First-principles data

Within PBEsol, Ba2ZrTiO6 (#123) (biaxially strained by +0.5% in the (100) plane) (remark: doubtful) is found to have a hole mass (harmonic mean over directions) of 1.163 m_e.
Y2GaAl3N6 (#8) was studied in LDA (remark: doubtful), where its hole mass (harmonic mean over directions) equals 2.432 m_e.
MgInAlO4 (#160) (uniaxial strain ε = +1.2% along [0001]) was studied in PBEsol, where its hole mass (harmonic mean over directions) equals 2.496 m_e, its energy relative to the unstrained cell equals 0.926 meV/atom and its uniaxial stress, positive in tension equals 2.362 GPa.
KInP2S7 (C2) was studied in LDA (remark: doubtful), where its hole mass (harmonic mean over directions) equals 1.163 m_e.
Within PBE+D3(BJ), Mo4S6SeTe (#6) is found to have a hole mass (harmonic mean over directions) of 0.873 m_e.
defect chalcopyrite CdIn2Te4 (I-4) (+1.6% uniaxial strain along [001]) was studied in r2SCAN, where its hole mass (harmonic mean over directions) equals 0.258 m_e, its energy relative to the unstrained cell equals 0.669 meV/atom and its uniaxial stress, positive in tension equals 0.376 GPa.
Within PBE, Zn3SiO5 (P4/nmm) (remark: doubtful) is found to have a hole mass (harmonic mean over directions) of 1.469 m_e.
Within r2SCAN, Mg3SeTe2 (C222) is found to have a hole mass (harmonic mean over directions) of 0.544 m_e.